Within transition-state theory on HSE06-D3(BJ)//r²SCAN+rVV10, the reaction O-H* + HfCpCl3 → O-HfCl3* + CpH (HfCpCl3 = trichloro(cyclopentadienyl)hafnium) at a full inhibitor layer of acetic acid (bound by AcOH + OH* → C2H3O2* + H2O; 3.4 per nm²) on amorphous SiO2 with 4.1 OH per nm² (1.45 nm² cell, gas at 10 Pa) (remark: not checked against measurements; one patch of a glass that a learned potential made; the slab has a lower form; with estimated vibrations) is found to have a log10 of the site-normalised net rate (s⁻¹) at 150 °C, parallel reactions not considered of -22.2, a log10 of the site-normalised net rate (s⁻¹) at 250 °C, parallel reactions not considered of -18.5 and a log10 of the site-normalised net rate (s⁻¹) at 350 °C, parallel reactions not considered of -15.9.